| crystal | symmetry | system | method | remark | result |
|---|---|---|---|---|---|
| orthorhombic Ta3TiSi8 (tantalum titanium silicide) | C222 | +1.2% uniaxial deformation along [010] | PBEsol | - | D(E) averaged from about 0.4 eV below to about 0.4 eV above E_F 0.315 states/eV per atom; ΔE vs. the undeformed cell 1.891 meV/atom; uniaxial stress (tension positive) 3.770 GPa |
| trigonal intermetallic HfZrTi2W8 | P3m1 | (0001) biaxial strain, ε_∥ = +2.4%, ε_⊥ = 0 | PBE | - | D(E) averaged from about 0.4 eV below to about 0.4 eV above E_F 0.603 states/eV per atom; ΔE vs. the undeformed cell 30.57 meV/atom; mean in-plane stress σ_∥ (positive = tensile) 10.73 GPa |
| Fe3Co2Ni7 | P-4m2 | +2.4% biaxial strain in the (001) plane, other dimensions held | PBEsol | - | D(E) averaged from about 0.4 eV below to about 0.4 eV above E_F 0.831 states/eV per atom; spin polarization near E_F -54.77 %; highest spin moment of any atom 2.818 μB; ΔE vs. the undeformed cell 16.72 meV/atom; mean in-plane stress σ_∥ (positive = tensile) 10.29 GPa |
| hexagonal intermetallic YNi2Al3 | P6/mmm | -4.5% (11-20) biaxial strain | PBE | doubtful: the average over energy may be far from the value at the Fermi level itself, and can even change the other way | D(E) averaged from about 0.4 eV below to about 0.4 eV above E_F 0.483 states/eV per atom |
| MoAl5 | P6322 | +1% uniaxial strain along [0001] | PBEsol | - | D(E) averaged from about 0.4 eV below to about 0.4 eV above E_F 0.201 states/eV per atom; ΔE vs. the undeformed cell 1.234 meV/atom; uniaxial stress (tension positive) 2.549 GPa |
| trigonal intermetallic Ni2CuSn | P3m1 | - | r2SCAN | - | D(E) averaged from about 0.4 eV below to about 0.4 eV above E_F 0.535 states/eV per atom |
| LiMg2Mn3O8 | R3m | -2.4% biaxial strain in the (0001) plane | PBEsol | - | D(E) averaged from about 0.4 eV below to about 0.4 eV above E_F 0.190 states/eV per atom; highest spin moment of any atom 2.468 μB; ΔE vs. the undeformed cell 12.43 meV/atom; mean in-plane stress σ_∥ (positive = tensile) -8.349 GPa |
| monoclinic intermetallic NiAuAg6In4 | Cm | - | rev-vdW-DF2 | - | D(E) averaged from about 0.4 eV below to about 0.4 eV above E_F 0.356 states/eV per atom |